When hexagonal Se1 Te1 W1 [P-6m2] (-1.5% (0001) biaxial strain) is calculated with r2SCAN+D3(BJ), the hole effective mass (harmonic mean over directions) is 0.654 m₀, the strain energy per atom is 6.430 meV/atom and the average in-plane stress (tensile positive) is -3.126 GPa.
When MgCd2ZnO4 [P3m1] (-0.5% biaxial strain in the (11-20) plane) is calculated with PBE, the hole effective mass (harmonic mean over directions) is 0.336 m₀, the strain energy per atom is 0.369 meV/atom and the average in-plane stress (tensile positive) is -0.706 GPa.
When Fe2P-type barium chloride (-1.5% [11-20] uniaxial strain, lateral dimensions fixed) is calculated with LAK, the hole effective mass (harmonic mean over directions) is 1.182 m₀.
We ran LDA on SnGe3Se4 [Pm] (+1.12% shear strain between [010] and [001]) and found that its hole effective mass (harmonic mean over directions) is 0.351 m₀, its strain energy per atom is 0.121 meV/atom and its shear stress component is 0.152 GPa.
When tetragonal O5 Si1 W1 [I4mm] is calculated with PBE (remark: doubtful), the hole effective mass (harmonic mean over directions) is 1.356 m₀.
When monoclinic sodium bismuth titanate [C2/m] (+2% biaxial (100) strain at constant perpendicular cell length) is calculated with PBE (remark: doubtful), the hole effective mass (harmonic mean over directions) is 1.069 m₀.
We ran PBE on fluorite magnesium fluoride [Fm-3m] (-3% [110] uniaxial strain, lateral dimensions fixed) and found that its hole effective mass (harmonic mean over directions) is 1.971 m₀, its strain energy per atom is 5.744 meV/atom and its σ (uniaxial, tension positive) is -5.237 GPa.
We ran PBEsol on B2CS [R3m] (at 3 GPa) and found that its hole effective mass (harmonic mean over directions) is 0.386 m₀.
When monoclinic Li4 N4 Nb1 Sc1 [P2/m] (-3% strain applied along the [100] axis) is calculated with PBEsol, the hole effective mass (harmonic mean over directions) is 0.463 m₀, the strain energy per atom is 5.527 meV/atom and the σ (uniaxial, tension positive) is -6.212 GPa.
We ran LDA on monoclinic Mo1 O6 Ti1 Zn1 [Cm] and found that its hole effective mass (harmonic mean over directions) is 2.060 m₀.
We ran PBE on Al4PAs3 [Pmm2] (+2.25% biaxial strain in the (001) plane) and found that its hole effective mass (harmonic mean over directions) is 0.251 m₀.
We ran PBEsol on cuprite (cuprous oxide) (+1% strain applied along the [110] axis) and found that its hole effective mass (harmonic mean over directions) is 0.355 m₀, its strain energy per atom is 0.021 meV/atom and its σ (uniaxial, tension positive) is 0.086 GPa. When unstrained Cu2O (Pn-3m) is measured, the hole mass is 0.7 m_e.
We ran WC on monoclinic Al2 Li1 Na1 O4 [Pc] (+2% (100) biaxial strain) and found that its hole effective mass (harmonic mean over directions) is 2.646 m₀.
We ran PBEsol on rhombohedral Ga1 In1 O3 [R3c] (+2% (10-10) biaxial strain) (remark: doubtful) and found that its hole effective mass (harmonic mean over directions) is 1.458 m₀.
When rhombohedral Cd5 Se1 Te4 [R3m] is calculated with PBE, the hole effective mass (harmonic mean over directions) is 0.117 m₀.
When rhombohedral Ag1 Co7 O8 [R-3m] is calculated with PBE+U (remark: doubtful), the hole effective mass (harmonic mean over directions) is 1.376 m₀.
We ran r2SCAN on cubic perovskite cesium cadmium fluoride (remark: doubtful) and found that its hole effective mass (harmonic mean over directions) is 1.084 m₀.
When Rb2PbSeSO6 [R-3m] is calculated with r2SCAN (remark: doubtful), the hole effective mass (harmonic mean over directions) is 7.400 m₀.
When CSi2O6 [C222] is calculated with LDA (remark: doubtful), the hole effective mass (harmonic mean over directions) is 2.252 m₀.
When orthorhombic F4 Mg1 Ni1 [Cmmm] is calculated with PBE+U, the hole effective mass (harmonic mean over directions) is 4.787 m₀, the Voigt–Reuss–Hill shear modulus is 39.59 GPa, the isotropic Young's modulus in the Voigt–Reuss–Hill (VRH) scheme is 104.6 GPa, the highest spin magnetic moment among all atomic sites is 1.816 μ_B, the Poisson's ratio (Hill) is 0.321 and the polycrystalline longitudinal sound velocity is 6.313 km s⁻¹.
We ran RPBE on cubic Ba3 Ge1 Te4 [Pm-3m] and found that its hole effective mass (harmonic mean over directions) is 0.442 m₀, its Voigt–Reuss–Hill shear modulus is 17.04 GPa, its isotropic Young's modulus in the Voigt–Reuss–Hill (VRH) scheme is 42.90 GPa, its elastic tensor component C11 is 68.36 GPa and its elastic tensor component C12 is 10.24 GPa.
We ran PBE+D3(BJ) on ScB7N8 [Cm] (+2% uniaxial strain along [010]) (remark: doubtful) and found that its hole effective mass (harmonic mean over directions) is 1.865 m₀.
When cubic Hf1 Ni1 Si1 [F-43m] (-3% (001) biaxial strain) is calculated with LDA, the hole effective mass (harmonic mean over directions) is 0.672 m₀.
When cubic mercuric sulfate [F-43m] is calculated with PBEsol (remark: doubtful), the hole effective mass (harmonic mean over directions) is 5.958 m₀.
We ran PBE on trigonal Cd1 Mg1 O4 Zn2 [P3m1] (+2% (11-20) biaxial strain) and found that its hole effective mass (harmonic mean over directions) is 0.696 m₀.
We ran GLLB-SC on monoclinic Mg1 O2 Zn1 [Pm] and found that its hole effective mass (harmonic mean over directions) is 1.229 m₀.
We ran LAK on tetragonal Al1 Ga4 Sb5 [I-4] and found that its hole effective mass (harmonic mean over directions) is 0.115 m₀.
We ran r2SCAN+D3(BJ) on KBiO2 [R-3m] (at 7.5 GPa) (remark: doubtful) and found that its hole effective mass (harmonic mean over directions) is 1.998 m₀.
When monoclinic As1 Ba1 Cl1 Mn1 [Cm] is calculated with LDA (remark: doubtful), the hole effective mass (harmonic mean over directions) is 1.098 m₀.
When cubic K4 S4 Sn1 [P-43m] (-0.75% (001) biaxial strain) is calculated with PBE (remark: doubtful), the hole effective mass (harmonic mean over directions) is 6.022 m₀.
We ran PBEsol on orthorhombic Li1 Na2 S3 [Amm2] (+1% (001) biaxial strain) and found that its hole effective mass (harmonic mean over directions) is 0.872 m₀, its strain energy per atom is 0.611 meV/atom and its average in-plane stress (tensile positive) is 0.651 GPa.
We ran r2SCAN+rVV10 on monoclinic Ga3 N4 Sb1 [Cm] and found that its hole effective mass (harmonic mean over directions) is 0.874 m₀.